Computed values

[r2SCAN+rVV10] free-standing HfO₂ slab (parent phase: tetragonal P42/nmc, orientation: (101), cation layers: 6), indexed on a 3.6 × 3.6 × 5.2 Å cell, bare, doped with 2 Gd for Hf and 1 O vacancy per 45 Å² cell, dopants in the outermost cation layer (remark: not checked against measurements; the doped film is only metastable): mean effective co-ordination number of gadolinium = 6.5, mean Gd bond distance = 2.353 Å, average atoms-in-molecules (AIM) charge on gadolinium = 2.14 e, smallest gadolinium–gadolinium spacing = 3.51 Å, shortest Gd–vacancy distance d(Gd–V_O) = 4.06 Å, mean change in the vectors of bonds distant from the dopant sites = 0.02 Å